DFT results

formula; symmetry; case; measured; method; remark; result
PbSnS2; #38; 2D sheet, layer count 3; -; r2SCAN+rVV10; -; cleaving energy 0.6 J m⁻²
GeCSi6; #8; -; -; DFT-LDA; -; "DOS near EF (about ±0.4 eV) 0.103 states/eV per atom; enthalpy of mixing ΔH_mix from the Cm end members GeSi3 and CSi3 126.8 meV atom⁻¹"
InGaN2; -; (010) film, about 12 Å thick (on the ordered crystal's own axes); -; DFT-LDA; -; EA 4.9 eV
zinc-blende SiGe (110) surface; -; 6.0 Å thick hydrogen-passivated film; -; GGA-PBE; -; "distance between the slab's top and bottom atomic planes, not counting H 3.892 Å; minimum interatomic distance excluding H atoms 2.404 Å"
Al2GeSiO7 (010) surface; #8; film 3.9 angstroms in thickness; -; SCAN; -; ionization potential (IP) 6.0 eV
NiAgCu2 (100) surface; #119; film 7.4 angstroms in thickness; -; MACE-MPA-0 (machine-learned potential); -; E_surf 1.2 J m⁻²
calcite CaCO3; R-3c; neutral O vacancy, 40-atom cell; -; GGA-PBEsol; -; "calculated largest gap near EF 3.210 eV; calculated gap between the highest occupied and lowest unoccupied levels 3.210 eV"
ferroselite (FeSe2); -; neutral selenium-on-iron antisite defect (Se_{Fe}), cell size N_atoms = 24; -; r2SCAN meta-GGA; -; "net spin magnetization integrated over the cell 2 Bohr magnetons; max. atomic spin moment ms 0.452 Bohr magnetons"
Ag2CuAl (11-20) surface; #156; film 4.2 angstroms in thickness; -; GGA-PBE; doubtful: it includes the strain energy of another functional's geometry; E_surf 1.1 J m⁻²
rutile HfO2; P42/mnm; (100) surface, 7.2 Å film; HfO2 (phase not stated): electron affinity = 2.5 eV; GGA-PBEsol; -; EA 3.8 eV
LiSr2CoN2; #136; neutral cobalt vacancy (V_{Co}), cell size N_atoms = 24; -; DFT-LDA; doubtful: the moment doesn't fit the electron count, so bands are partly filled on this k-mesh; "net spin magnetization integrated over the cell 6.31 Bohr magnetons; max. atomic spin moment ms 1.575 Bohr magnetons"
YSc2AlN4; #25; -; -; DFT-LDA; doubtful: it includes the strain energy of another functional's geometry; enthalpy of mixing ΔH_mix from the Pmmm end members YSc3N4 and YAl3N4 65.08 meV atom⁻¹